isolated tin in 2-nm-thick HfO2 atop 1.3-nm-thick SiO2 was studied in DFT-HSE06, where its binding energy Eb equals 0.000 eV.